We ran HSE06 ΔSCF on r2SCAN+rVV10 geometries on a Si atom (in C4H12NSi; bonded to 2 H and N, and to O of the surface) of the adsorbed product of the step SiH2(NEt2)2 → SiH2(NEt2)* + NEt2* on bare monoclinic HfO2(-111) (coverage 0.76 per nm²) (remark: not checked against measurements; the product may have lower forms) and found that its Si 2p3/2 XPS binding-energy shift referenced to Si bonded to 2 H and 2 N in gaseous H2Si[N(C2H5)2]2 is 0.75 eV.